Computed values

Ti3Sn2C2 (R-3m) by r2SCAN => B0 141 GPa
Ni₄PtO₆ (Fddd) by r2SCAN+U => B0 171 GPa